Calculated properties

Hf2NiZnN [No. 129] | HSE06 (remark: doubtful: it includes the strain energy of another functional's geometry) | ΔHf -0.87 eV per atom